Crystal, Case, Method, Remark, Result
surface decomposition of (MeCp)* forming cyclo[C(CH2)CHCHCHCH]* + H* on Ir (100), -, RPBE//rev-vdW-DF2, -, activation energy from the adsorbed reactant 0.67 eV
reaction Rh(EtCp)(cod)* → Rh(EtCp)* + cod* on Rh(111) precovered with 5.7 NH per nm², "1.57 nm² cell, cod: 1,5-cyclooctadiene", RPBE//rev-vdW-DF2, "the barrier may be too high, as the path starts above the reactants' lowest state; DFT didn't follow the whole path; the reactant is unbound in this method, so this means little", activation energy from the adsorbed reactant 3.14 eV
reaction Co(EtCp)2* → Co(cyclo[C(CHCH3)CHCHCHCH])(EtCp)* + H* on Si-terminated CoSi2(111) precovered with 16.1 Si per nm², 1.49 nm² cell, RPBE//rev-vdW-DF2, -, activation energy from the adsorbed reactant 1.31 eV; ETS relative to the gas-phase reactant 0.91 eV
reaction Al(Me-amd)* → Al* + Me-amd* on Al/Cu-terminated η2-CuAl(001) (axes b < c < a), "Me-amd: N,N'-dimethylacetamidinate", r²SCAN+rVV10//rev-vdW-DF2, "the same calculation in rev-vdW-DF2 missed its lab check; the barrier may be far too high, as the path may not begin at the reactant's lowest pose; DFT didn't follow the whole path", activation energy from the adsorbed reactant 0.58 eV
reaction Al(C2H5)(Cp)* → Al(Cp)* + C2H5* on Al-terminated NiAl(100), -, RPBE//rev-vdW-DF2, "an adsorbate's ring lies on the surface, and has nearly left its metal", activation energy from the adsorbed reactant 0.94 eV
reaction MoCp(CO)2(NO)* → MoCp(CO)(NO)* + CO* on Mo(110) precovered with 9.1 NH per nm², 1.75 nm² cell, optB88-vdW//rev-vdW-DF2, "the same calculation in rev-vdW-DF2 missed its lab check on clean surfaces' barriers; the layer has a lower arrangement that the search missed; the barrier may be too high, as the path starts above the reactants' lowest state", activation energy from the adsorbed reactant 1.29 eV; ETS relative to the gas-phase reactant -3.72 eV; difference in gas-referenced transition-state energy between the covered and clean surfaces (covered − clean) 1.71 eV
dissociation of adsorbed NH3 into adsorbed NH2 and H on PF3-precovered Ru(0001) (2.9 PF3 per nm²), 1.02 nm² cell, r²SCAN+rVV10//rev-vdW-DF2, the same calculation in rev-vdW-DF2 missed its lab check on clean surfaces' barriers, "activation energy from the adsorbed reactant 1.29 eV; reverse barrier height, Eb,rev, from products at infinite separation on the surface 1.37 eV; difference in gas-referenced transition-state energy between the covered and clean surfaces (covered − clean) -0.11 eV"
"surface Co(CO)3(NO) splitting into Co(CO)3 and NO, all adsorbed, on Co/Si-terminated CoSi(100) precovered with 12.8 H per nm²", 1.17 nm² cell, RPBE//rev-vdW-DF2, "the layer rearranges into a higher form than its reference, and a lower one may exist; an adsorbed state may be short-lived; it may split as it lands; only an estimate, as no saddle converged; further bonds break past the saddle; the reactant is unbound in this method, so this means little", activation energy from the adsorbed reactant 0.74 eV
SiH3N(CH3)2* → SiH2N(CH3)2* + H* on Si-terminated C54-TiSi2(111) with preadsorbed CH3CH(CH3)O at 4.4 nm⁻², 1.36 nm² cell, RPBE//rev-vdW-DF2, "the surface itself rearranges; the layer rearranges into a lower form than its reference; an adsorbed state may be short-lived; it may split as it lands; the layer has a lower arrangement that the search missed; counts from the reactant's rearranged layer; the top may be too high, as its layer is in a higher form than the reactant's; the search may have missed a lower arrangement of the layer; the reactant is unbound in this method, so this means little", activation energy from the adsorbed reactant 3.00 eV
CH2NH* dissociation to CH2* + NH* on Ni2Al3(10-11)-Al, -, r²SCAN+rVV10//rev-vdW-DF2, the same calculation in rev-vdW-DF2 missed its lab check, activation energy from the adsorbed reactant 1.45 eV; ETS relative to the gas-phase reactant -1.35 eV
reaction Mo((CH3)3CN)2* → Mo(CH3C(CH2)(CH3)N)((CH3)3CN)* + H* on Si-terminated Mo5Si3(110), -, RPBE//rev-vdW-DF2, -, activation energy from the adsorbed reactant 1.29 eV
the reaction CH3CH* → CH3C* + H* on Hf/N-terminated HfN(100), -, rev-vdW-DF2, this method missed its lab check, activation energy from the adsorbed reactant 1.30 eV
"step SiH2N(CH3)2* → N(CH3)2* + SiH2* on the tetragonal polymorph of MoSi2, (110) facet, Mo/Si-terminated", -, optB88-vdW//rev-vdW-DF2, the same calculation in rev-vdW-DF2 missed its lab check, activation energy from the adsorbed reactant 0.63 eV
dissociation of cyclic CH(SiCl)CHCHCHCH* into (Cp)* + SiCl* on Si/Ti-terminated Ti5Si3(0001), -, rev-vdW-DF2, "this method missed its lab check; the program warned about an electronic state; only an estimate, as no saddle converged", activation energy from the adsorbed reactant 0.03 eV
cleavage of AlH(CH3)2Cl* into AlH(CH3)2* and Cl* on the Al/Cu-terminated (101) surface of θ-phase CuAl2, -, r²SCAN+rVV10//rev-vdW-DF2, the same calculation in rev-vdW-DF2 missed its lab check; a bond is so stretched that an adsorbate may be little more than its pieces, activation energy from the adsorbed reactant 0.45 eV
AlH3Cl* → AlH3* + Cl* over the clean Al-terminated D023-ZrAl3(110) surface, -, r²SCAN+rVV10//rev-vdW-DF2, the same calculation in rev-vdW-DF2 missed its lab check, activation energy from the adsorbed reactant 0.21 eV
AlH(CH3)2* → AlH(CH3)* + CH3* on the Al/Co-terminated CoAl(110) surface with 14.3 preadsorbed Al atoms/nm², 0.91 nm² cell, r²SCAN+rVV10//rev-vdW-DF2, the same calculation in rev-vdW-DF2 missed its lab check on clean surfaces' barriers; it may split as it lands; the slab's lower magnetic state isn't used, activation energy from the adsorbed reactant 0.15 eV